CdCrF₆ (space group R-3, No. 148), Ga_Cd, on 1 of 4 sublattice sites
functional: GGA-PBEsol
net spin magnetisation per cell: 9 μ_B
largest atomic spin magnetic moment: 1.931 μ_B

NbW₅Mo₄ (space group P4/mmm, No. 123), (110)-oriented surface, 4.5 Å thick film
functional: HISS
remark: doubtful: it includes the strain energy of another functional's geometry
surface energy σ: 3.56 J/m²

MgHfO₃ (space group R-3, No. 148)
functional: r2SCAN+D3(BJ)
remark: doubtful
harmonic mean of the directional hole effective masses: 2.127 m_0

In₂PSb (space group P3m1, No. 156), neutral V_In (site 5 of 6), 36 atoms per supercell
functional: AM05
remark: doubtful
net spin magnetisation per cell: 0.001 μ_B
largest atomic spin magnetic moment: 0.000 μ_B

La₂NBi, (100)-oriented film, approx. thickness 7 Å, Y instead of the outermost La
functional: LDA
vacuum work function: 3.37 eV

MgSc2Sn2 (space group P4/mbm), (100) surface, 7.4 Å film
functional: r²SCAN
surface energy σ: 1.17 J/m²

MoVS₂Se₂ (space group P-6m2, No. 187), neutral Se_S, 24 atoms per supercell
functional: r2SCAN-L
DOS within ~0.4 eV of EF: 0.318 states/eV per atom
spin polarization near EF: -33.30 %
net spin magnetisation per cell: 3.678 μ_B
largest atomic spin magnetic moment: 0.969 μ_B

GaSb (space group R-3m, No. 166), (0001)-oriented surface, 14.2 Å thick film
functional: HSE12s
vacuum work function: 5.03 eV
expt.: GaSb (zincblende, F-43m): work function = 4.76 eV